crystal	symmetry	case	functional	capacity for potassium uptake on discharge to 0.05 V [mAh/g]	volume change on K uptake down to 0.05 V [%]
Rb3K7S5	C2, No. 5	metal: K, role: anode, start: crystal	r²SCAN	116	48